Computed values

| Formula | System | Method | Remark | Result |
|---|---|---|---|---|
| layered hexagonal BeO doped with 41.7 cat% Mg, held flat | zero stress, one Be$_{28}$Mg$_{20}$O$_{48}$ special quasirandom structure (SQS) | DFT-r2SCAN | not checked against measurements | a-axis lattice parameter 3.053 Å; unit-cell parameter c 4.436 Å |
| polar Pca2₁ phase of Hf$_{0.5}$Zr$_{0.5}$O$_{2}$ with 3.12 cat.% Al and 3.12 cat.% P | zero stress, one Hf$_{15}$Zr$_{15}$AlPO$_{64}$ special quasirandom structure (SQS) | DFT-PBEsol | not checked against measurements | a-axis lattice parameter 5.267 Å; b lattice parameter 5.034 Å; unit-cell parameter c 5.048 Å |
| wurtzite ZnO doped with 16.7% Mn on the cation sites | zero stress, one Zn$_{40}$Mn$_{8}$O$_{48}$ special quasirandom structure (SQS) | r²SCAN+rVV10 | not checked against measurements | a-axis lattice parameter 3.248 Å; unit-cell parameter c 5.225 Å |
| Sc-substituted BaZrO$_{3}$ perovskite (2 Sc replacing Zr, 1 O vacancy, 8-f.u. cell) | stress-free P4/mmm structure, most stable ordering found, pseudocubic frame with a ≤ b ≤ c | r²SCAN+rVV10 | not checked against measurements; its symmetry isn't settled | cell length a 4.176 Å; b-axis lattice constant 4.176 Å; c-axis length 4.192 Å; V/Z 73.12 Å^3; average M–X–M angle between connected octahedra 175.2 ° |
| (La, Na) co-doped Ruddlesden-Popper Sr$_{5}$Ti$_{4}$O$_{13}$ (1 La and 1 Na on Sr sites per 2 formula units) | most stable ordering found, fully relaxed to zero stress, space group C2, a ≤ b in the undistorted Ruddlesden-Popper cell | DFT (LDA) | not checked against measurements; its symmetry isn't settled | cell length a 3.831 Å; b-axis lattice constant 3.831 Å; c-axis length 35.684 Å; V/Z 261.81 Å^3; average M–X–M angle between connected octahedra 170.1 ° |
| Ruddlesden-Popper Sr$_{5}$Ti$_{4}$O$_{13}$ with 1 Ti replaced by Hf per 2 formula units | relaxed to zero stress, space group P1, axes of the undistorted Ruddlesden-Popper cell, a ≤ b | DFT-PBEsol | not checked against measurements | cell length a 3.902 Å; b-axis lattice constant 3.902 Å; c-axis length 36.095 Å; V/Z 274.82 Å^3; average M–X–M angle between connected octahedra 172.6 ° |
| layered hexagonal (held flat) AlN with Be on 8.33% of the cation sites and Ti on 8.33% of the cation sites | stress-free, one quasi-random Al40Be4Ti4N48 cell | r²SCAN+rVV10 | not checked against measurements | a-axis lattice parameter 3.272 Å; unit-cell parameter c 4.184 Å |
| cubic rocksalt (B1) AlN with beryllium and hafnium substituting 25% and 25% of the cations, respectively | zero stress, one Al$_{24}$Be$_{12}$Hf$_{12}$N$_{48}$ special quasirandom structure (SQS) | DFT (LDA) | not checked against measurements | a-axis lattice parameter 4.177 Å |
| rock salt AlN with Be on 16.7% of the cation sites and Sn on 16.7% of the cation sites | stress-free, one quasi-random Al32Be8Sn8N48 cell | DFT-PBEsol | not checked against measurements | a-axis lattice parameter 4.148 Å |
| P-doped rutile TiO$_{2}$ (4 P on Ti sites and 1 Ti vacancy per 16 formula units) | minimum-energy configuration among those examined, no residual stress, sp. gr. P1, rutile parent-cell axes (a ≤ b) | r²SCAN+rVV10 | not checked against measurements; the rutile cell can't hold a distortion that may lower it | cell length a 4.680 Å; b-axis lattice constant 4.908 Å; c-axis length 2.886 Å; V/Z 32.95 Å^3; largest cell-angle deviation Δθ$_{max}$ from 90° 5.6 ° |
| polar Pca2₁ phase of HfO$_{2}$ with 6.25 cat.% Si and 6.25 cat.% Ti | zero stress, one Hf$_{28}$Si$_{2}$Ti$_{2}$O$_{64}$ special quasirandom structure (SQS) | r²SCAN+rVV10 | not checked against measurements; the polar phase is strongly distorted | a-axis lattice parameter 5.300 Å; b lattice parameter 4.967 Å; unit-cell parameter c 5.022 Å |
| magnesium and titanium co-doped AlN, hexagonal BN-like polymorph with planarity enforced, 8.33% and 8.33% of cation sites respectively | epitaxial constraint: wurtzite-phase (0001), biaxial strain -1%, single quasirandom configuration, Al$_{40}$Mg$_{4}$Ti$_{4}$N$_{48}$ | r²SCAN+rVV10 | not checked against measurements | a-axis lattice parameter 3.116 Å; unit-cell parameter c 4.456 Å |
| zinc blende GaN with Ca on 8.33% of the cation sites and Nb on 4.17% of the cation sites | stress-free, one quasi-random Ga42Ca4Nb2N48 cell | DFT-PBEsol | not checked against measurements | a-axis lattice parameter 4.572 Å |
| calcium and titanium co-doped GaN, hexagonal BN-like polymorph with planarity enforced, 16.7% and 16.7% of cation sites respectively | epitaxial constraint: wurtzite-phase (0001), biaxial strain +2%, single quasirandom configuration, Ga$_{32}$Ca$_{8}$Ti$_{8}$N$_{48}$ | DFT-PBEsol | not checked against measurements | a-axis lattice parameter 3.366 Å; unit-cell parameter c 4.750 Å |
| cubic rocksalt (B1) Al$_{0.67}$Sc$_{0.33}$N with zinc and silicon substituting 8.33% and 8.33% of the cations, respectively | zero stress, one Al$_{24}$Sc$_{16}$Si$_{4}$Zn$_{4}$N$_{48}$ special quasirandom structure (SQS) | DFT-PBEsol | not checked against measurements | a-axis lattice parameter 4.220 Å |
| perovskite SrZrO$_{3}$ with 1 Sr replaced by Cd in a supercell of 8 formula units | stress-free, space group Pm, pseudocubic axes a ≤ b ≤ c | DFT (LDA) | not checked against measurements | cell length a 4.032 Å; b-axis lattice constant 4.042 Å; c-axis length 4.047 Å; V/Z 65.95 Å^3; average M–X–M angle between connected octahedra 152.2 °; largest cell-angle deviation Δθ$_{max}$ from 90° 0.5 ° |
| arsenic-substituted Al$_{0.67}$Sc$_{0.33}$N in the layered hexagonal structure held planar, with 2.08% of anion sites occupied by As | zero stress, one Al$_{32}$Sc$_{16}$N$_{47}$As special quasirandom structure (SQS) | DFT-PBEsol | not checked against measurements | a-axis lattice parameter 3.445 Å; unit-cell parameter c 4.333 Å |
| rock-salt Zn$_{0.67}$Mg$_{0.33}$O with 4.17% Al substitution and 2.08% compensating cation vacancies (both per cation site) | zero stress, one Zn$_{29}$Mg$_{16}$Al$_{2}$O$_{48}$ special quasirandom structure (SQS) | DFT-r2SCAN | not checked against measurements | a-axis lattice parameter 4.234 Å |
| rocksalt AlN co-doped with 4.17% Zn on the cation sublattice and 4.17% O on the anion sublattice | zero stress, one Al$_{46}$Zn$_{2}$N$_{46}$O$_{2}$ special quasirandom structure (SQS) | DFT (LDA) | not checked against measurements | a-axis lattice parameter 4.022 Å |
| layered hexagonal BeO doped with 33.3 cat% Zn, held flat | zero stress, one Be$_{32}$Zn$_{16}$O$_{48}$ special quasirandom structure (SQS) | DFT (LDA) | not checked against measurements | a-axis lattice parameter 2.889 Å; unit-cell parameter c 4.759 Å |
| cubic rocksalt (B1) GaN with magnesium and tungsten substituting 37.5% and 12.5% of the cations, respectively | zero stress, one Ga$_{24}$Mg$_{18}$W$_{6}$N$_{48}$ special quasirandom structure (SQS) | DFT-r2SCAN | not checked against measurements | a-axis lattice parameter 4.304 Å |
| layered hexagonal (held flat) GaN with Ca on 12.5% of the cation sites and Sn on 12.5% of the cation sites | stress-free, one quasi-random Ga36Ca6Sn6N48 cell | DFT-r2SCAN | not checked against measurements | a-axis lattice parameter 3.443 Å; unit-cell parameter c 4.738 Å |
| zinc and titanium co-doped AlN, hexagonal BN-like polymorph with planarity enforced, 8.33% and 8.33% of cation sites respectively | epitaxial constraint: wurtzite-phase (0001), biaxial strain +3%, single quasirandom configuration, Al$_{40}$Zn$_{4}$Ti$_{4}$N$_{48}$ | DFT (LDA) | not checked against measurements | a-axis lattice parameter 3.213 Å; unit-cell parameter c 4.271 Å |
| polar orthorhombic (Pca21) HfO$_{2}$ with Lu on 6.25% of the cation sites and compensating vacancies on 1.56% of the O sites | (111) film, equibiaxial strain -2%, one SQS realization, cell contents Hf$_{30}$Lu$_{2}$O$_{63}$ | DFT (LDA) | not checked against measurements | a-axis lattice parameter 5.140 Å; b lattice parameter 4.952 Å; unit-cell parameter c 4.999 Å |